Calculated properties

Al2O3 (amorphous, 7.2 surface F per nm²), surface Al atom (bonded to 4 O and F; 6.3 Å below the adsorbate-free surface's top heavy atom) beside intact adsorbed MgCp2, at a coverage of 0.90/nm²
functional: r2SCAN on r2SCAN+rVV10 geometries
remark: one small patch, and a learned potential made the glass; the surface is metastable, as it has a lower form; partly dissociated, with a bond stretched by over 18%; a bond of the surface opens
ground-state q_Bader(Al): 2.51 e
Al Bader charge (core-hole state, incl. hole charge): 3.00 e